Within HSE06, RhV (space group Cmmm) (+4.5% biaxial strain in the (100) plane, other dimensions held) is found to have a density of states within about 0.2 eV of the Fermi level of 0.281 states/eV per atom, a mean Fermi velocity of 3.227 10⁵ m/s, an energy relative to the unstrained cell of 88.91 meV/atom and a mean in-plane stress, positive in tension of 21.39 GPa.
Within PET-OMat-S (machine-learned potential), PdPt5Si3 (space group Amm2) is found to have a bulk modulus of 193 GPa.
Within PET-OMat-S (machine-learned potential), ZnNiPtCd (space group I-4m2) is found to have a bulk modulus of 139 GPa.
Cs2KRbPt2C4 (space group Cm) was studied in r2SCAN, where its formation energy equals -0.2 eV/atom.
Within PET-OMat-S (machine-learned potential), AuFeMnC (space group P2/m) is found to have a transverse speed of sound in a polycrystal of 2.394 km/s and an elastic Debye temperature of 351.3 K.
HfSrO3 (space group R-3) (+1% biaxial strain in the (0001) plane) was studied in r2SCAN, where its strain normal to the (0001) plane equals -0.867 %.
HgMg5O6 (space group P2/m) was studied in PET-OMat-S (machine-learned potential), where its volume equals 11 Å³/atom.
Within r2SCAN-L, Zn2CuTa3 (space group P4/mmm) is found to have a density of states within about 0.2 eV of the Fermi level of 0.535 states/eV per atom.
ZnPdRhAl (space group Imm2) was studied in PBEsol, where its lattice constant a equals 4.253 Å, its lattice constant b equals 4.254 Å, its lattice constant c equals 5.941 Å, its density equals 9.321 g/cm³, its mean distance to the nearest neighbour equals 2.594 Å and its mean distance from Pd to its 8 nearest neighbours equals 2.594 Å.
Within SG4, Ca2STe (space group P4/mmm) is found to have a lowest optical phonon at the zone centre (negative if imaginary) of 66.11 cm⁻¹.
Within PET-OMAD-S (machine-learned potential), InB5Sb6 (space group P3m1) is found to have an elastic constant C44 of 8.57 GPa and a Poisson's ratio (Hill average) of 0.353.
SrAuCuSi2 (space group I-4m2) (+0.8% uniaxial strain along [001]) was studied in MS2, where its density of states within about 0.2 eV of the Fermi level equals 0.303 states/eV per atom.